Calculated properties

transition-state theory on RPBE//r2SCAN+rVV10 run on otherwise bromine-terminated Si(001) 2x1 surface, reaction GeH4(g) → GeH3* + H* (dissociative adsorption) at the two atoms of one dimer (bare Si and bare Si), 2.36 nm² simulation cell (remark: r2SCAN+rVV10 missed its lab check on barriers) finished: log rate (base 10, s⁻¹ per free site) with the gas at 1 Torr as the initial state, at 400 °C = 0.3, log rate (base 10, s⁻¹ per free site) with the gas at 1 Torr as the initial state, at 600 °C = 0.9, log rate (base 10, s⁻¹ per free site) with the gas at 1 Torr as the initial state, at 800 °C = 1.3, log rate (base 10, s⁻¹ per free site) with the gas at 1 Torr as the initial state, at 1000 °C = 1.6
transition-state theory on rev-vdW-DF2//r2SCAN+rVV10 run on α-quartz SiO2(0001) with 9.7 geminal silanols per nm², etch step (*O)SiF3 + CF2(g) → SiF3-CF2-*O (CF2 inserting into the Si-O back bond; once the site has reacted with 1 HF), 1.44 nm² cell (remark: r2SCAN+rVV10 missed its lab check on barriers; a higher saddle may lie on the way) finished: lg(r/s⁻¹) per free surface site at 25 °C, starting from the gas at a pressure of 1 Torr = -20.6, lg(r/s⁻¹) per free surface site at 250 °C, starting from the gas at a pressure of 1 Torr = -12.1, lg(r/s⁻¹) per free surface site at 600 °C, starting from the gas at a pressure of 1 Torr = -7.4, base-10 logarithm of the forward rate constant in s⁻¹ at 25 °C, with the adsorbed state as the initial state = -15.1, base-10 logarithm of the forward rate constant in s⁻¹ at 250 °C, with the adsorbed state as the initial state = -4.6, base-10 logarithm of the forward rate constant in s⁻¹ at 600 °C, with the adsorbed state as the initial state = 1.0